cubic La$_3$Al (space group Pm$\bar{3}$m, no. 221) by DFT (r2SCAN) -> magnetic moment 0.00 μB per atom
tetragonal CaHf$_4$O$_9$ (space group I$\bar{4}$, no. 82) by hybrid DFT (HSE06) -> calculated band gap 5.94 eV
tetragonal Cu$_2$InAlTe$_4$(1 0 2) surface (space group I$\bar{4}$2m, no. 121) by r2SCAN+rVV10 -> surface energy 0.50 J/m²
tetragonal Li$_2$LaBC$_2$ (space group I4/mmm, no. 139) by DFT (r2SCAN) -> density 4.07 g/cm³, energy above competing phases 104 meV/atom, cohesive energy 4.97 eV/atom, states at Fermi level 0.13 per eV per atom
Heusler Ru$_2$TaGa by r2SCANh -> formation energy -0.78 eV per atom
cubic ZrVNi$_4$(1 1 1) surface (space group F$\bar{4}$3m, no. 216) by DFT (r2SCAN) -> surface energy 2.29 J/m²
PtHf7V8W4O48 (space group P1) by DFT (r2SCAN) -> magnetic moment 0.00 μB per atom
tetragonal Pd$_2$Pt$_2$Cu$_5$Au$_{11}$ (space group P4/mmm, no. 123) by DFT (r2SCAN) -> density 16.46 g/cm³, energy above competing phases 33 meV/atom, cohesive energy 3.88 eV/atom, states at Fermi level 0.33 per eV per atom
tetragonal MgHgCd$_2$Se$_4$ (space group I$\bar{4}$2m, no. 121) by hybrid DFT (HSE06) -> calculated least direct gap 1.61 eV, calculated band gap with spin-orbit coupling 1.48 eV
orthorhombic Cu$_2$Si$_5$O$_{11}$ (space group P222$_1$, no. 17) by r2SCAN+U+rVV10 -> magnetic moment 0.00 μB per atom
tetragonal CsBa$_4$Hf$_2$Ta$_3$O$_{16}$ (space group P4/mmm, no. 123) by DFT (r2SCAN) -> mean surface energy of the equilibrium shape 0.49 J/m², share of the equilibrium shape on its main form of face 68 %, flatness of the equilibrium shape 4.41, elongation of the equilibrium shape 1, formation energy of a 5 nm particle -3.241 eV per atom
orthorhombic Si$_5$O$_4$N$_4$ (space group Pmc2$_1$, no. 26) by DFT (PBEsol) -> bulk modulus 144 GPa
antiperovskite manganese nickel nitride by DFT (r2SCAN) -> magnetisation with spins free to turn 0.00 T, lead of the lowest order, collinear or not, over parallel spins 60 meV per magnetic atom
monoclinic Ag$_2$Al$_2$TeS$_3$ (space group C2, no. 5) by DFT (r2SCAN) -> density 4.39 g/cm³, energy above competing phases 49 meV/atom, cohesive energy 3.77 eV/atom
Zr2V2C3 (space group C2/m) by DFT (r2SCAN) -> density 6.12 g/cm³, energy above competing phases 4 meV/atom, cohesive energy 7.04 eV/atom, states at Fermi level 0.40 per eV per atom
NaCo2O4 (space group P21/m) by r2SCAN+U+rVV10 -> bulk modulus 104 GPa